Compound, System, Functional, Remark, 2D stress along the metal-oxygen chain axis (positive if tensile) [N/m], 2D stress along the halogen-bridged axis (positive if tensile) [N/m]
an NbOI2-type monolayer of NbOCl2, "at +2% biaxial strain, relaxed from a polar start", DFT (LDA), not checked against measurements, 2.38, 1.44
"2D NbOI2 (monolayer, NbOI2 prototype)", "subjected to +2% biaxial strain, after structural optimization of a polar input geometry", DFT (LDA), not checked against measurements, 2.70, 1.42